Computed values

reaction of an adsorbed chlorine atom with Si3H8* to produce surface-bound SiH3SiH2SiH2 and HCl species on the Si-terminated C49-TiSi2(021) facet (unit cell with a < c < b) | rev-vdW-DF2 (remark: not checked against measurements; an adsorbate has partly split) | reaction energy with each species adsorbed separately 0.91 eV
α-cristobalite SiO2(101) with 4.9 Q³ silanols/nm², Cl atom (in Cl4Ta; bonded to Ta; accepting an H bond from O; one of 3 alike) of the adsorbed product of the step O-H* + TaCl5 → O-TaCl4* + HCl, θ = 0.61 nm⁻² | PBEsol ΔSCF on r2SCAN+rVV10 geometries (remark: its lab check passed, but had no case like this; the product may have lower forms) | Cl 2p3/2 binding energy (referenced to the vacuum level of the adsorbate-free surface, calibrated to one measured line) 204.75 eV
one Ga atom on free-standing 1L 1H-MoS2 with a 21.8°-misoriented 5-7 tilt boundary with S-S bonds, initial adsorption site, periodic layer of 120 atoms per supercell | HSE06+rVV10 on r2SCAN+rVV10 geometries (remark: the cell has a second, opposite boundary; the spin state depends on the k-mesh) | top filled electronic level, measured from the vacuum level on the side where the atom sits -5.61 eV | absolute LUMO level on the vacuum scale, atom side -5.22 eV
amorphous InGaZnO4 with a low mass density of 5.24 g cm⁻³, O atom (bonded to 1 In and 2 Ga; 3.71 Å from the defect) at interstitial H (charge +1; as a hydroxyl; nearest metals Zn at 2.5 Å, In at 2.7 Å, Ga at 3.2 Å, Ga at 3.4 Å and Zn at 3.5 Å) | HSE06 on r2SCAN geometries (remark: such values missed their lab check; a learned potential made the glass) | ¹⁷O NMR quadrupolar coupling parameter C_Q 4.76 MHz
Σ5 (310)[001] symmetric tilt grain boundary in CsCl-type RuAl | RPBE (remark: not checked against measurements) | interfacial work of separation 3.11 J m⁻²
Co_ad on free-standing ML 2H-MoTe2 | dielectric-dependent range-separated hybrid r2SCAN | preferred charge state when the Fermi level lies at the middle of the band gap 1 e | most positive thermodynamically stable charge 1 e | lower limit of the stable charge-state range -1 e
Ruddlesden-Popper form of Ba2ZrO4, film with -2% biaxial strain in the (001) plane, I4/mmm symmetry, ideal Ruddlesden-Popper frame with a ≤ b, single-domain state at constant strain and 0 K | GGA-PBEsol (remark: not checked against measurements; its symmetry isn't settled) | cross-plane relative permittivity ε_r from the D–E chord between ±1 MV/cm 24.5 | through-thickness polarization induced by a 1 MV/cm field 2.08 μC/cm² | dielectric energy storage density under a field of 1 MV/cm perpendicular to the film 1.04 J/cm³
dissociation of adsorbed CH3NHCCH into adsorbed CH3NCCH and H on the Al/Co-terminated CoAl(110) surface | RPBE//rev-vdW-DF2 (remark: not checked against measurements) | reaction energy with each species adsorbed separately 0.14 eV
the reaction SiH3Br* → SiH3* + Br* on Si-terminated hexagonal MoSi2(10-11) | harmonic transition-state theory on r2SCAN+rVV10//rev-vdW-DF2 (remark: the same calculation in rev-vdW-DF2 missed its lab check on barriers; the surface itself rearranges; the saddle is mainly another motion than the bond's breaking; further bonds break past the saddle) | log10 of the site-normalized backward rate constant in s⁻¹ at unit coverages, 300 °C -0.7
the gas-phase addition MoO2Br2 + CH4 → Mo(CH3O)(OH)Br2 | ωB97M-V//ωB97X-D3(BJ) (remark: not checked against measurements) | ΔH‡(298 K) relative to separated reactants on the singlet surface 339.9 kJ/mol
H + V system (two neutral atoms in free space), lowest state found, E(AB) − E(A) − E(B) | scalar-relativistic MP2 (remark: not checked against measurements) | interaction energy ΔE_int at 0.6 Å 37.30 eV | interaction energy ΔE_int at 0.7 Å 21.87 eV | interaction energy ΔE_int at 0.8 Å 12.92 eV | interaction energy ΔE_int at 0.9 Å 7.446 eV | interaction energy ΔE_int at 1 Å 3.889 eV | interaction energy ΔE_int at 1.1 Å 1.522 eV
BP (F-43m, cubic), Shockley partial with its Burgers vector at 30° to the dislocation line, Burgers vector 1/6⟨112⟩, line along ⟨110⟩, glide plane (111), core structure: glide set, with its core atoms paired along the line, dipole array with cores 15 Å apart | r²SCAN (remark: not checked against measurements) | most acute bond angle at the boron core 88 ° | upper limit of the bond-angle range at the B core 128 ° | minimum relative change in atomic Voronoi volume at the B core, relative to bulk -6.2 % | most positive relative deviation of an atom's Voronoi cell volume from its bulk value at the B core 11.2 %
gaseous Au(PMe3), name: (trimethylphosphine)gold | binary-encounter-Bethe (BEB) theory on Hartree-Fock orbitals with an ωB97M-V threshold (remark: not checked against measurements; Hartree-Fock's electronic state may differ from DFT's) | total ionization cross section at an incident electron energy of 8 eV 0.943 Å² | total ionization cross section at an incident electron energy of 10 eV 1.64 Å² | total ionization cross section at an incident electron energy of 12 eV 2.42 Å² | total ionization cross section at an incident electron energy of 15 eV 4.18 Å² | total ionization cross section at an incident electron energy of 20 eV 7.93 Å² | total ionization cross section at an incident electron energy of 30 eV 13.4 Å²
Cu (Fm-3m, cubic), Cl-P complex formed by replacing two Cu atoms with one Cl and one P, supercell of 108 sites, pair distance 4.59 Å, ideal sites 4.37 Å apart, 2 shared host neighbours | r²SCAN | minimum P-Cu distance 2.49 Å | off-centre shift of phosphorus relative to its lattice site 0.02 Å
atomic H adsorbed on Ir(111) precovered with 1.2 (MeCp) per nm², 1.61 nm² of surface per periodic cell | rev-vdW-DF2 | q_ads (Bader) -0.10 e | change in work function due to adsorption 0.01 eV | wavenumber of the stiffest harmonic adsorbate mode 2131 cm⁻¹
MoS2 (P6_3/mmc, hexagonal), 2H, uniaxial tensile stress along [2-1-10] | r2SCAN+rVV10 | lateral strain ε_lat normal to the plane containing the load axis and [0001] at 15% longitudinal tensile strain -5.2 %